Q: What does HSE06 ΔSCF give for an O atom (bonded to 2 Si at 1.62 Å with an angle of 166°; 2.3 Å from the defect's centre; 1.8 Å into the amorphous SiO2 from the interface at the C face (000-1) of 4H-SiC) at interstitial H (charge 0; spin moment 1 μB; 0.3 Å into the amorphous SiO2 from the interface at the C face (000-1) of 4H-SiC) in a stack of SiO2 on the basal planes of 4H-SiC (remark: atoms' shifts narrowly missed their lab check; one small model of the interface; the mean of any spin-split line)?
A: The defect-induced shift in the O 1s binding energy of the same atom is 0.02 eV.

Q: What does r2SCAN ΔSCF give for an O atom (of a hydroxyl; neighbours Ga at 1.88 Å (which has 4 O), Zn at 2.27 Å (5 O); H at 0.983 Å; 0.98 Å from the defect) at interstitial H (charge -1; as a hydroxyl; nearest metals Zn at 2.2 Å, Ga at 2.4 Å, Ga at 2.6 Å, In at 2.7 Å and Ga at 3.1 Å) in InGaZnO4 in the amorphous phase (remark: a learned potential made the glass; the structure isn't a minimum in HSE06; metals trap two of the electrons, and in HSE06 such forms are almost never as stable as charge +1; includes a lasting rearrangement of the glass; without the cell's charged background, about 0.2 eV higher per unit of positive charge)?
A: The O 1s core-level shift (CLS) from the mean O binding energy in the pristine film is 1.19 eV.